| Compound | System | Functional | Remark | ΔEB(Ga 1s, initial state) with respect to the pristine-film Ga average [eV] | ΔEB(Ga 1s, initial state) with respect to the same site in the defect-free cell [eV] |
|---|---|---|---|---|---|
| InGaZnO4 with an amorphous structure | Ga atom (neighbours O at 1.87, 1.88, 1.90 and 1.95 Å; nearest metal In at 3.01 Å; 2.47 Å from the defect) at interstitial H (charge +1; as a hydroxyl; nearest metals Ga at 2.5 Å, In at 2.6 Å, In at 2.8 Å, Zn at 2.8 Å and Ga at 2.8 Å) | DFT (r2SCAN) | not checked against measurements; a learned potential made the glass; without the cell's charged background, about 0.2 eV higher per unit of positive charge; with the core hole its sign may differ | 0.65 | 0.45 |